{"compound": "amorphous SiO2 surface with 4.1 OH nm⁻²", "system": "etch step (*O)3SiF + H2O(g) → (*O)2SiF(OH) + *OH (H2O breaking the Si-O back bond), Si site, starting bonds (Å): F 1.59, O 1.60, O 1.63, O 1.63, cell 1.45 nm²", "method": "r2SCAN+rVV10", "remark": "one patch of a glass that a learned potential made; one site of one small amorphous model; the reference surface relaxed to a lower form; the surface is metastable, as it has a lower form", "Bader charge on the reacting Si atom in the transition state [e]": 3.33, "Bader charge on the reacting H atom in the transition state [e]": 0.66}